Simulation summary

At the PBEsol ΔSCF on r2SCAN geometries level, Na on Ga's site in wurtzite GaN [P63mc] (charge -2, atom: N with 3 Ga at 1.86 to 1.87 Å and 1 Na at 2.20 Å, 2.2 Å from the defect) (remark: such values missed their lab check) shows a N 1s core-electron binding energy shift (ΔCEBE) relative to the pristine lattice of -1.87 eV.
At the r2SCAN ΔSCF on r2SCAN+rVV10 geometries level, an N atom (in C10H31N5Ta; bonded to 2 C and Ta; one of 4 alike) of reacted Ta(NMe2)5 (turned into C10H31N5Ta (with H from the slab, on O)) on SiO₂ (amorphous, 4.1 surface OH per nm²) (coverage 0.69 per nm²) (remark: not checked against measurements; one small patch, and a learned potential made the glass; the surface is metastable, as it has a lower form; other products may be lower) shows a core-level N 1s binding-energy shift (relative to N bonded to 2 C and Ta in gaseous Ta(NMe2)5, the mean over its unlike such atoms) of -0.12 eV, an initial-state part of the N 1s shift (relative to N bonded to 2 C and Ta in gaseous Ta(NMe2)5, the mean over its unlike such atoms) of 0.52 eV and a final-state (screening) part of the N 1s shift (relative to N bonded to 2 C and Ta in gaseous Ta(NMe2)5, the mean over its unlike such atoms) of -0.64 eV.